DFT results

Crystal & Space group & Theory & Debye temperature derived from elastic moduli [K] \\
\hline
YMg3Pt4Sb4 & P-43m & DFT (PBEsol) & 246.4 \\